Ag₂TiSSe₂ in Cmc2₁, #36 by HSE06 hybrid DFT → theoretical direct gap Eg,dir 1.368 eV